* AcCuTeO<sub>6</sub> (space group #149): PBEsol (remark: doubtful) hole eff. mass (directional harmonic avg.) 4.416 m_0